Computed values

- thermal ALD of Ru on Ru(10-11) from Ru(cymene)(chd), then H2O, doses: 10 Pa for 2 s then 100 Pa for 10 s, with 5 s purges, chd: 1,3-cyclohexadiene, cymene: p-cymene: a mean-field microkinetic model on r²SCAN+rVV10//rev-vdW-DF2 (worse than guessing on published processes) (remark: this model missed its lab check; the model has no sink for the precursor's carbon, so any that stays limits growth; self-limited growth) net growth per cycle (GPC) of Ru at 300 °C 0.49 atoms/nm², net growth per cycle (GPC) of Ru at 400 °C 1.5 atoms/nm²
- aqueous oxidation of the Si-H bond of Si(GeH3)3-H (a SiGe cluster model) by H2O2 with HCl, 3 further explicit waters, etchant at 1 mol/L, its parts already together, one-step oxidation: ωB97M-V/C-PCM//B3LYP-D4 (remark: this method missed its lab check; probably too high, as this functional overestimates saddles with a long O-O bond) Gibbs energy barrier ΔG‡ from separated reactants, new Si-O and H-O bonds, cleaved Si-H and O-O bonds and H transfer, 25 °C 140.1 kJ/mol
- PbF2 (bulk) (Fm-3m), etch reaction PbF2(s) + 2 HCOOH(g) → Pb(HCOO)2(g) + 2 HF(g): rev-vdW-DF2//r²SCAN+rVV10 (remark: only r2SCAN+rVV10 has a lab check's verdict) energy change of the overall reaction per etched atom 1.92 eV
- saddle point of the gas-phase MoF5 + CH3CH(CH3)OH → Mo(CH3CH(CH3)O)F4 + HF protolysis step, doublet path: ωB97X-D3(BJ) imaginary frequency magnitude 674 cm⁻¹, q_Hirshfeld (first reactant fragment) -0.13 e, net spin population on the first reactant fragment 0.98
- the reaction Co(tmeda)Cl2(g) + 4/7 N2O(g) → Co(s) + 6/7 tmeda(g) + 2/7 HCN(g) + 4/7 CO(g) + 4/7 N2(g) + 2 HCl(g), tmeda: tetramethylethylenediamine: rev-vdW-DF2 (remark: this method missed its lab check, putting depositions too far uphill) ΔEel for the reaction 0.72 eV, ΔG at 200 °C with each gas at 1 bar -1.52 eV, ΔG at 300 °C with each gas at 1 bar -1.91 eV, ΔG at 400 °C with each gas at 1 bar -2.30 eV
- a-InGaO (In:Ga = 2:1), In atom (bonded to 5 O and 1 H; to 6 O without the defect; 2.12 Å from the defect) at an O vacancy holding one H (charge +1; as H on metal; the missing O was bonded to 4 In; nearest metals In at 2.0 Å, In at 2.2 Å, In at 2.3 Å, In at 2.6 Å and In at 3.6 Å): r2SCAN (remark: such values missed their lab check, which had only other elements; a learned potential made the glass; the sign means little, as η is near 1) QCC C_Q for In-115 -208 MHz, asymmetry parameter η of the electric field gradient tensor 0.93
- amorphous Ga-Zn oxide (Ga:Zn = 1:2), O atom (of a hydroxyl; neighbours Zn at 1.96 Å (which has 4 O), Zn at 2.02 Å (4 O), Zn at 2.27 Å (4 O); H at 0.990 Å; 0.99 Å from the defect) at interstitial H (charge +1; as a hydroxyl; nearest metals Zn at 2.3 Å, Zn at 2.5 Å, Ga at 2.6 Å, Zn at 2.8 Å and Ga at 2.9 Å): LAK ΔSCF on r²SCAN geometries (remark: a learned potential made the glass; includes a lasting rearrangement of the glass; without the cell's charged background, about 0.2 eV higher per unit of positive charge) EB(O 1s) − ⟨EB(O 1s, defect-free film)⟩ 1.05 eV
- vapor-phase ligand metathesis of ReF6 with AlCl3 giving ReClF5 and AlCl2F: transition-state theory with Eckart tunneling on PW6B95-D3(BJ)//ωB97X-D3(BJ) (remark: not checked against measurements; overstated, as the saddle lies below the reactants; strong spin-orbit coupling is left out) log10(k∞/cm³ molecule⁻¹ s⁻¹) at 100 °C -14.1, log10(k∞/cm³ molecule⁻¹ s⁻¹) at 200 °C -14.3, log10(k∞/cm³ molecule⁻¹ s⁻¹) at 300 °C -14.4, log10(k∞/cm³ molecule⁻¹ s⁻¹) at 400 °C -14.5
- pristine Ni(110), recoil ejection of Ni from the surface, kick along the outward normal to the Ni atom, which has 7 Ni-Ni bonds to the surface and is outermost, 0.68 nm² cell at 0 K: PBEsol on r²SCAN geometries (remark: the same calculation in r2SCAN missed its lab check on differences between elements' cohesive energies) unrelaxed removal energy of neutral Ni (all atoms fixed) 6.00 eV
- decomposition of *Al(C2H5)3 to *Al(C2H5)2 and *C2H5 over Al-terminated θ-CuAl2(001) already covered by 6.2 I adatoms per nm², 1.46 nm² cell: harmonic transition-state theory on RPBE//rev-vdW-DF2 (remark: may be too fast, as any rise to the separated fragments isn't counted) common logarithm of the reaction probability per surface collision from the gas phase at 300 °C, layer blocking not included -26.7
- rhodium silicide (RhSi) (No. 62), vacancy-mediated Re diffusion, on Rh's site, paired with a vacancy of Rh, axes b < a < c: r2SCAN Bader charge of Re in the lowest-energy configuration -0.63 e, magnetic moment of Re in the lowest-energy state 0 μB, defect-induced volume change upon relaxation, lowest-energy state -2.3 Å³, minimum Re-Si distance in the ground state 2.41 angstrom, minimum Re-Rh distance in the ground state 2.97 angstrom
- a-InGaZnO4 (6.9 OH/nm²), C atom (bonded to 3 H and In; C-In 2.18 Å) of intact adsorbed (3-dimethylaminopropyl)dimethylindium, coverage 0.86 per nm²: r²SCAN+rVV10 (remark: one small patch, and a learned potential made the glass; the surface is metastable, as it has a lower form; partly dissociated, with a bond stretched by over 18%; a bond of the surface opens) length of the C–H bond 1.09 angstrom, vertical offset Δz from the highest non-H atom of the pre-adsorption surface 3.6 angstrom
- the reactant complex of the gas-phase abstraction Cu(Me-amd) + OH → Cu(CH3NC(CH3)NCH2) + H2O, doublet; Me-amd: N,N'-dimethylacetamidinate: PW6B95-D3(BJ)//ωB97X-D3(BJ) (remark: not checked against measurements) ΔH_298 with respect to the isolated reactants -284.2 kJ/mol
- silicon-I, substitutional Pt impurity adjacent to a substitutional Bi impurity (Pt(Si)–Bi(Si)), net spin 1 μB at charge 0 and 0 μB at charge -1, in a metastable form at charge -1: DD-r²SCAN (remark: the spin is unsure; from an extrapolated curve; such barriers missed their lab check, and real ones can be far lower) classical barrier for electron capture at charge state 0 (configuration-coordinate diagram) 0.18 eV, ΔEb for hole capture, q = -1 (classical, from potential energy curves along the configuration coordinate) 2.43 eV
- reactant complex of the gas-phase insertion Mo((CH3)3CN)2Cl2 + SiCl2 → Mo((CH3)3CN)2(SiCl3)Cl, singlet: PW6B95-D3(BJ)//ωB97X-D3(BJ) (remark: not checked against measurements) ΔH_298 with respect to the isolated reactants -50.1 kJ/mol
- near-interface As_Si defect on a Si DB site (three N neighbors) in the SiO2/Si3N4 stack, 6.8 Å into the amorphous Si3N4 from interface 1: HSE06 (remark: one site in one model) total spin magnetisation in charge state +2 0.00 μB, As–N bond length, the shortest bond of the As atom, in charge state +2 1.732 angstrom, Q(As) from IAO analysis, charge state +2 1.69 e
- V_O–2H complex near the o-Hf0.5Zr0.5O2(100)/a-SiO2 interface, 5.9 Å into the orthorhombic Hf0.5Zr0.5O2 from interface 1: HSE06 (remark: one site in one model) total spin magnetisation in charge state -1 1 μB, largest Hirshfeld-projected spin on any one atom, an Zr atom, charge state -1 0.49 μB
- 4-atom Au cluster on TiN(111) capped by 1 ML F occupying the N sites of the following layer, lowest form found, unreacted with the surface: r²SCAN+rVV10 (remark: this method missed its lab check; a larger cell may hold a lower, longer shape; rests on an intact structure that is metastable against reacting with the surface; an idealized termination) energy per metal atom referenced to the bulk phase of the metal 1.92 eV, average binding energy per atom of the supported cluster, free-atom reference (positive = bound) 1.90 eV, splitting energy into 2-atom + 2-atom adsorbed clusters 1.63 eV
- a-InZnO (In:Zn = 1:3), Zn atom (bonded to 4 O; 3.05 Å from the defect) at interstitial H (charge +1; as a hydroxyl; nearest metals Zn at 2.4 Å, Zn at 2.4 Å, Zn at 2.6 Å, Zn at 2.6 Å and In at 2.6 Å): HSE06 on r²SCAN geometries (remark: such values missed their lab check; a learned potential made the glass; the sign means little, as η is near 1) C_Q(⁶⁷Zn) 12.6 MHz
- OH-terminated m-ZrO2(-111) (4.5 bridging OH nm⁻²), Ru atom (bonded to 8 C) of intact adsorbed RuCpEt(CO)2, coverage 0.75 per nm²: r²SCAN on r²SCAN+rVV10 geometries Bader charge on Ru in the ground state 0.76 e, Bader charge on core-ionised Ru, counting the hole's positive charge 0.40 e, number of electrons gained by the adsorbate on core-hole formation from Bader analysis, which overestimates the charge transfer 0.09
- amorphous SiO_x (x = 1.75) in a supercell of composition Si40O70, one HF molecule, at one cell's bottleneck, in a ring of 7 Si and 5 O atoms, centred 2 Å from the nearest atom of the undisturbed glass, closest contact H to O 1.42 Å: rev-vdW-DF2 on r²SCAN+rVV10 geometries (remark: not checked against measurements; the glass is a bond-switching model) energy barrier for permeation from the gas phase to the highest saddle point on the most favourable path through the glass 0.39 eV, overall diffusion barrier along the optimal minimum-energy path (MEP) through the glass, referenced to the lowest-energy site 0.85 eV
- 5-coordinated surface site of GaF3 (01-12), ligand transfer F* + SiHCl(CH3)2 → H* + SiFCl(CH3)2, which hands H to a top Ga atom (originally bonded to 5 F), 2.01 nm² cell: ωB97M-V//r²SCAN+rVV10 (remark: not checked against measurements) binding energy of the reactant on the surface before reaction (negative if bound) -1.10 eV, energy of the separated products relative to the separated reactants -0.12 eV, ΔE from separated reactants to adsorbed products, prior to desorption -1.00 eV, product desorption energy 0.88 eV
- AlH3(N(CH3)3) adsorbed on Al-terminated RuAl(100) precovered with 7.4 CO per nm², 1.07 nm² cell: optB88-vdW//rev-vdW-DF2 (remark: the same calculation in rev-vdW-DF2 missed its lab check on clean surfaces) adsorption energy (negative values indicate binding) -2.55 eV, shift in adsorption energy vs. the clean surface (positive if weaker) -0.47 eV
- amorphous In2O3, reaction In-O + H2S → In-SH + H-O of one molecule with one In-O bond, at one 2.1 Å bond picked as typical, with the attacked In bonded to 5 O, and the leaving O to 4 In at angles of 99°, 106° and 126° to the bond: r²SCAN+rVV10 (remark: this method missed its lab check on reaction energies; a learned potential made the glass; other bonds change too; the search is unsure in glasses with a metal; includes a lasting rearrangement of the glass) E(product) − E(empty glass) − E(free molecule) 2.67 eV
- reaction Rh(C2H4)2(acac)* → Rh(C2H4)(acac)* + C2H4* on Rh(111) precovered with 11.4 Al per nm², 1.57 nm² cell, acac: acetylacetonate: harmonic transition-state theory on optB88-vdW//rev-vdW-DF2 (remark: the same calculation in rev-vdW-DF2 missed its lab check on clean surfaces' barriers; the surface itself rearranges; it may split as it lands; the layer has a lower arrangement that the search missed; the barrier may be far too high, as the path may not begin at the reactant's lowest pose; the search may have missed a lower arrangement of the layer; may be too fast, as any rise to the separated fragments isn't counted) log₁₀ of the forward rate constant kf (s⁻¹) at 200 °C 1.7, log₁₀ of the forward rate constant kf (s⁻¹) at 300 °C 3.9, log₁₀ of the forward rate constant kf (s⁻¹) at 400 °C 5.4
- molybdenum monocarbide (MoC) (No. 187), Y at the Mo position (Y(Mo)): optB86b-vdW on r²SCAN geometries (remark: not checked against measurements) dissolution energy of Y with elemental bulk Y and Mo as reference states 3.25 eV
- a-InGaZnO (In:Ga:Zn = 2:3:1), O atom (bonded to 1 In and 2 Ga; 1.73 Å from the defect) at an O vacancy holding two H (charge +2; as one H on metal and a hydroxyl; the missing O was bonded to 1 In and 2 Ga; nearest metals Ga at 1.8 Å, In at 2.2 Å, Ga at 2.5 Å, Ga at 3.4 Å and Ga at 3.8 Å): HSE06 on r²SCAN geometries (remark: such values missed their lab check; a learned potential made the glass) C_Q(¹⁷O) -3.50 MHz
- tetragonal germanium oxide, Rh at the Ge position (Rh(Ge)), charge +1, spin 1, about D2h symmetry, nucleus: Rh with 6 O at 1.91 to 1.92 Å, part of the defect and with the most spin: PBEsol on HSE06 geometries (remark: transition-metal guests' couplings missed their lab check; the orbital term is left out, and may be large) isotropic ¹⁰³Rh hyperfine coupling a 23.1 MHz, anisotropic ¹⁰³Rh hyperfine constant b (A∥ = a + 2b) -8.91 MHz
- NbN (P-6m2), Ca migration by the vacancy mechanism, on Nb's site, paired with a vacancy of Nb: RPBE on r²SCAN geometries (remark: not checked against measurements; a structure wasn't relaxed in its final electronic state; activation energies built on it missed their lab check) migration energy in the (001) plane 2.93 eV, upper limit on the migration energy for diffusion in all three dimensions 3.32 eV, energy of the highest solute–vacancy exchange transition state above the lowest-energy solute–vacancy pair 1.00 eV
- alpha-arsenic(III) selenide, Er at the As position (Er(As)), on the 4e site with 3 Se neighbours at a mean 2.42 Å, with the pure elements as reservoirs: rev-vdW-DF2 with HSE06 band edges (remark: a lower state may be missing; not converged with the cell's size; the guest's 4f shell is frozen; not checked against measurements) formation energy (EF = Eg/2) -3.35 eV, thermodynamically stable charge state at EF = E_VBM + Eg/2 0.00 e
- titanium monosilicide (TiSi) (No. 62), Li dissolved, rich limits set by the pure elements or spontaneous vacancies, ignoring other compounds: r2SCAN (remark: not checked against measurements) activation energy for interstitial diffusion at equilibrium under Ti-rich conditions, referenced to the most stable site 3.85 eV, activation energy for interstitial diffusion at equilibrium under Si-rich conditions, referenced to the most stable site 3.90 eV
- amorphous In-Ga-Zn oxide (In:Ga:Zn = 4:1:1), O atom (neighbours In at 2.09 Å (which has 5 O), In at 2.10 Å (5 O), In at 2.13 Å (5 O), In at 2.26 Å (5 O); 2.72 Å from the defect) at an O vacancy (charge 0; the missing O was bonded to 3 In and 2 Zn; nearest metals In at 1.5 Å, In at 2.3 Å, In at 2.4 Å, Zn at 2.4 Å and Zn at 2.5 Å): r²SCAN with half a core hole (remark: such values missed their lab check; a learned potential made the glass) oxygen K-edge absorption threshold shift ΔE relative to the same atom in the absence of the defect -0.35 eV, O K-edge NEXAFS centroid shift referenced to the same atom without the defect -0.14 eV